Simulation summary

At the r2SCAN+rVV10 level, C4H5N3I2 (No. 2) shows an average partial charge on carbon by Bader partitioning of 0.22 e, an average partial charge on hydrogen by Bader partitioning of 0.04 e, an average partial charge on nitrogen by Bader partitioning of -0.54 e and an average partial charge on iodine by Bader partitioning of 0.27 e.
According to r2SCAN+rVV10 shifted to the HSE06 gap, InCmCl6 (C2) has a refractive index n for 589 nm light polarised normal to (001) of 1.81, a refractive index n_a at 589 nm of 1.85 and a refractive index along the b axis at 589 nm of 1.85.
At the r²SCAN level, Sr3Zn2Al2 (No. 57) shows a ⟨V_Bader⟩(Sr) of 22.5 Å^3, a ⟨V_Bader⟩(Zn) of 29.6 Å^3 and a ⟨V_Bader⟩(Al) of 35.1 Å^3.
At the HSE level, hanawaltite (Hg7O3Cl2) shows a calculated energy gap of 1.8 eV.
According to r²SCAN, K2Na3P3O10 (No. 15) has a principal EFG component V_zz at the K site of 3.15 ×10²¹ V/m², an asymmetry parameter of the electric field gradient at K of 0.20, a size of the K NMR quadrupolar coupling C_Q of 4.59 MHz and a highest nuclear quadrupole resonance frequency of potassium of 2.31 MHz.
According to r²SCAN, ZrCoNiSn (No. 216) has an E_form of -0.4 eV per atom.
According to r²SCAN, CrRh4 (I4/m) has a m(Cr) of 2.74 Bohr magnetons and a m(Rh) of -0.30 Bohr magnetons.
At the r²SCAN level, Na5MnS4 (No. 59) shows an effective mass of electrons of 3.30 m_e.